Computed values

According to LDA, a sheet of Hf3SSe5 has a computed band gap of 0.39 eV.
At the SevenNet-l3i5 (machine-learned potential) level, aluminum monoxycarbide (space group R3m) shows a volume of 11.7 Å³ per atom.
At the GGA-PBE level, Ce2FeAlO6 (space group P4/mmm) shows a net moment of 0.34 μB per atom.
According to Stillinger-Weber (force field), CdZnSeTe (space group P3m1) (+1.6% [11-20] uniaxial strain, lateral dimensions fixed) has a lowest optical phonon at the zone centre (negative if imaginary) of 68.44 cm⁻¹.
At the GGA-PBEsol level, ReSO6 (space group I4/mmm) (at 7.5 GPa) shows a density of states within about 0.4 eV of the Fermi level of 0.269 states/eV per atom.
According to PBE+D3(BJ), ZrTi2S4Se2 (space group P3m1) has an energy of formation of -1.38 eV per atom.
According to GGA-PBEsol, Al3As2Sb (space group I-4m2) (ε_biax = +2% in the (001) plane, all other strains zero) (remark: doubtful) has a mean electronic relative permittivity of 11.48 and a long-wavelength refractive index (mean over directions) of 3.388.
According to GGA-PBE, a sheet of WPt2S6 has a work function of 4.98 eV.